Task: estimate the r²SCAN on r²SCAN+rVV10 geometries result for a surface Si atom (bonded to 3 Si, and to Cl of the adsorbate; 0.3 Å below the adsorbate-free surface's top heavy atom) beside the adsorbed product of the step MoO2Cl2 → MoO2Cl* + Cl* on clean Si(100)-p(2×2) surface with asymmetric dimers (coverage 0.85 × 10¹⁴ cm⁻²) (remark: the product may have lower forms; less sure, as electrons probably drifted into a level that the hole pulls down).
Answer: final-state Bader charge of Si, including the core-hole charge -0.52 e

Task: estimate the r²SCAN on r²SCAN+rVV10 geometries result for a Si atom (in C4H11O2Si; bonded to 2 O and C, and to O of the surface) of the adsorbed product of the step O-Si(nPr)(OMe)2* + H2O → O-Si(nPr)(OH)(OMe)* + MeOH (earlier: Si(nPr)(OMe)3 binds at O-H and loses OMe as MeOH) on amorphous SiO2 with 4.1 OH per nm² (coverage 0.69 per nm²) (remark: one small patch, and a learned potential made the glass; the surface is metastable, as it has a lower form; the product may have lower forms).
Answer: ground-state Bader charge of Si 3.10 e, final-state Bader charge of Si, including the core-hole charge 2.91 e and ΔN_Bader of the adsorbate (core-hole state minus ground state, overestimates charge transfer) 0.21